Simulation summary

We ran RPBE//rev-vdW-DF2 on SiH3Cl adsorbed on Si-terminated CoSi2(111) precovered with 4.0 (Cp) per nm² (1.49 nm² cell) (remark: the same calculation in rev-vdW-DF2 missed its lab check on clean surfaces; the layer has a lower arrangement that the search missed; the clean surface's cell may differ in width) and found that its change in adsorption energy relative to the clean surface (positive = weaker binding) is 0.07 eV.

We ran r²SCAN on Lu on Hf's site next to Lu on Hf's site in monoclinic HfO2 in P21/c (net spin 0 μB at charge 0 and 1 μB at charge -1, in a metastable form at charge -1) (remark: one charge is never the lowest (negative U); from an extrapolated curve; such values missed their lab check) and found that its Franck–Condon shift d_FC in charge state 0, from the geometry of charge state -1 is 3.54 eV.

We ran HSE06 on a Si–Mg defect pair (SiC–MgSi) in 4H-SiC (in its lowest form at each charge) (remark: a charge isn't stable at this strain; not checked against measurements) and found that its Fermi level above E_V at which the stable charge state changes between 0 and -1, with -2% biaxial strain in the (001) plane is 1.362 eV.

We ran rev-vdW-DF2 on CH3N(CH3)CH2CH(a) → CH3N(CH3)CHCH(a) + H(a) on the Al-terminated (100) face of NiAl (remark: this method missed its lab check) and found that its E_TS − E_IS, with the adsorbed reactant as initial state is 0.88 eV.